Q: What does PBEsol on HSE06+D3(BJ) geometries give for an O vacancy (charge +2; 6.2 Å into the amorphous HfO2 from the interface; nearest its centre are O at 2.3 Å, O at 2.3 Å and O at 2.4 Å) in a stack of amorphous HfO2 on monolayer WS2 (remark: atoms' shifts narrowly missed their lab check; one small model of the interface; includes a wider rearrangement of the stack)?
A: The defect-induced initial-state O 1s binding-energy shift for one atom 2.7 Å from the defect center (higher-valued of 2 site types at that distance) is 0.44 eV, the defect-induced Hf 4f XPS binding energy shift in the initial-state approximation for the one atom of the lower-valued of 2 types located 2.7 Å from the center of the defect is -0.10 eV, the defect-induced initial-state Hf 4f binding-energy shift for one atom 2.7 Å from the defect center (higher-valued of 2 site types at that distance) is 0.11 eV, the defect-induced O 1s BE shift in the initial-state approximation (one atom, 2.8 Å from the defect center) is 0.42 eV, the defect-induced Hf 4f BE shift in the initial-state approximation (one atom, 3.0 Å from the defect center) is 0.22 eV and the defect-induced O 1s XPS binding energy shift in the initial-state approximation for the one atom of the lower-valued of 2 types located 3.5 Å from the center of the defect is 0.15 eV.

Q: What does r2SCAN on HSE06 geometries give for Au on Si's site next to Te on Si's site in diamond cubic Si (space group Fd-3m) (charge 0, spin 1/2, about Cs symmetry, nucleus: Si with 3 Si at 2.32 Å and 1 Au at 2.35 Å, 2.35 Å from the atom with the most spin) (remark: rough, as it's sensitive to the k-mesh; the isotropic part lacks core polarization)?
A: The isotropic HFCC of ²⁹Si is 21.8 MHz and the anisotropic HF interaction constant b for ²⁹Si (defined by A∥ = a + 2b) is 0.93 MHz.

Q: What does PBEsol give for a boron monovacancy next to a nitrogen antisite on the boron site (VB–NB) in h-boron nitride (space group P6_3/mmc, hexagonal) (at the measured lattice, charge +2, C2v symmetry, atom: the other of the defect's two N, with 1 N and 2 B as neighbours) (remark: the defect's name may not fit its relaxed structure)?
A: The Einstein frequency along the stiffest axis (all other atoms fixed) is 1023 cm⁻¹.

Q: What does PBEsol ΔSCF on r2SCAN+rVV10 geometries give for a C atom (bonded to 3 H and N; one of 8 alike) of intact adsorbed Hf(NMe2)4 on bare TiN(100) (coverage 0.86 per nm²) (remark: not checked against measurements; the hole is probably overscreened in this small cell)?
A: The core-level C 1s binding-energy shift (relative to C bonded to 3 H and N in gaseous Hf(NMe2)4, a mean over 8 such atoms, after adding the adsorbate-free surface's work function) is -1.54 eV.

Q: What does PBEsol on HSE06 geometries give for N on O's site next to interstitial Na in α-quartz SiO2 (space group P3221) (charge +1, spin 1/2, about C1 symmetry, nucleus: Na with 5 O at 2.16 to 2.53 Å and 1 N at 2.43 Å, part of the defect, 2.43 Å from the atom with the most spin) (remark: the isotropic part lacks core polarization)?
A: The ²³Na isotropic hyperfine coupling constant is -4.84 MHz and the ²³Na axial hyperfine parameter b (with A∥ = a + 2b) is 0.67 MHz.

Task: estimate the ωB97M-V/C-PCM//B3LYP-D4 result for HCl-induced splitting of Ga(OH)2(H2O)-AsH2 (GaAs model cluster) at its Ga–As bond under aqueous conditions (+3 explicit H2O, [preassociated etchant] = 1 M, direct path, no adduct, not the lowest found) (remark: this method missed its lab check; the metal has fewer neighbors than in many solids, so may react far more easily than its film; the metal may hold too few waters; ωB97M-V's barriers on metals are below measured ones).
Answer: free energy of activation ΔG_act (25 °C, max. rise from reactants or any prior minimum) 103.7 kJ mol⁻¹

Q: What does r2SCAN with HSE06 band edges give for magnesium-site copper (CuMg) in ordered Mg0.25Zn0.75Se (space group P-43m, cubic) (ordered alloy, chemical potentials referenced to the elemental phases) (remark: not checked against measurements)?
A: The energy of defect formation with the Fermi level at the gap centre is 2.78 eV and the favored charge state for the Fermi level at the gap center is -1 e.

Task: estimate the PBEsol ΔSCF on r2SCAN+rVV10 geometries result for a C atom (in C2H5OZn; bonded to 2 H, O and C) of the adsorbed product of the step O-ZnEt* + H2O2 → O-Zn(OEt)* + H2O (earlier: ZnEt2 binds at O-H and loses Et as C2H6) on hydroxylated wurtzite ZnO(0001), with 5.6 bridging OH per nm² (coverage 0.92 per nm²) (remark: its lab check passed, but had no case like this; the slab has an unscreened polarization field; the slab's own field lowers the top's lines by roughly 0.2 eV against the substrate's; the product may have lower forms).
Answer: C 1s binding energy (referenced to the vacuum level of the adsorbate-free surface, calibrated to one measured line) 289.28 eV

Q: What does PBEsol give for random substitution of molybdenum by palladium in molybdenum (Mo) (space group Im-3m, cubic) (defect-to-lattice-site ratio 12.0:100)?
A: The closest Pd···Pd contact is 2.71 Å, the smallest separation between any palladium atom and its nearest molybdenum neighbour is 2.64 Å and the closest Mo···Mo contact is 2.53 Å.

Q: What does HSE06//r2SCAN+rVV10 give for the reaction HF(g) → HF(surface, split or whole) on fluorinated monoclinic HfO2 (001) surface with 7.6 F in bridging sites per nm², after 1.9 HF per nm² adsorbed (surface unit cell of 1.05 nm²) (remark: not checked against measurements; the starting surface has a lower form)?
A: The mean energy of reaction for building up this coverage from zero is -1.49 eV and the average reaction energy from 0.9 per nm² to this coverage is -1.59 eV.

Task: estimate the DD-RSH-CAM result for interstitial potassium (K_{i}) in cubic ceria (remark: r2SCAN misplaces the host's 4f levels; a lower state may be missing; this method missed its lab check).
Answer: E(+1/0) - E_VBM 3.36 eV and donor ionization energy (+1/0) 1.78 eV

Task: estimate the r2SCAN+rVV10 result for Mg/Ti co-substituted wurtzite AlN with cation-site fractions of 16.7% Mg and 16.7% Ti ((0001) film, in-plane biaxial strain +1%, a single quasi-random Al32Mg8Ti8N48 configuration, best (lowest) unconstrained path found for reversing P in 48 f.u.).
Answer: volume per cation at the transition state 22.43 Å3, (c/a)_TS 1.555 and calculated band-gap energy (at the transition state) 1.92 eV

Task: estimate the optB88-vdW on rev-vdW-DF2 geometries result for an ordered monolayer of the carboxylic acid C12H22O2 (R-COOH → RCOO* + ½ H2, R = undec-10-enyl) on bare Al(111) (4.15 molecules per nm², 2 per cell) (remark: not checked against measurements; noisy by about 0.05 eV).
Answer: work function of the surface without the monolayer 4.21 eV

Q: What does PBEsol ΔSCF on r2SCAN+rVV10 geometries give for a C atom (in C2H3O2; bonded to 3 H and C) of reacted acetic acid (split into C2H3O2 (on Si) and H (on N)) on bare β-Si3N4(10-10) (coverage 0.76 per nm²) (remark: its lab check passed, but had no case like this; other products may be lower; less sure, as electrons probably drifted into a level that the hole pulls down)?
A: The C 1s binding energy (referenced to the vacuum level of the adsorbate-free surface, calibrated to one measured line) is 292.47 eV.

Q: What does transition-state theory with Eckart tunneling on PW6B95-D3(BJ)//ωB97X-D3(BJ) give for the gas-phase ligand exchange ZrHCl3 + SiH4 → ZrH2Cl2 + SiH3Cl (remark: not checked against measurements)?
A: The log₁₀ of the rate coefficient in cm³ molecule⁻¹ s⁻¹ at 100 °C in the high-pressure limit is -26.6, the log₁₀ of the rate coefficient in cm³ molecule⁻¹ s⁻¹ at 200 °C in the high-pressure limit is -23.7, the log₁₀ of the rate coefficient in cm³ molecule⁻¹ s⁻¹ at 300 °C in the high-pressure limit is -21.9 and the log₁₀ of the rate coefficient in cm³ molecule⁻¹ s⁻¹ at 400 °C in the high-pressure limit is -20.6.

Task: estimate the r2SCAN result for cleavage through a sheet of Si on Ru sites in the (110) plane of RuAl (space group Pm-3m) (1.99 Si per nm² or 1 per 4 primitive cells of the plane, neutral cell, cut between atomic planes 2.11 Å apart, with Ru and Al outermost on both sides) (remark: r2SCAN probably overstates the clean faces' magnetism).
Answer: rigid decohesion energy at an opening of 2.2 Å 4.158 J m⁻² and energy per unit area to pull the two halves far apart without relaxation 4.515 J m⁻²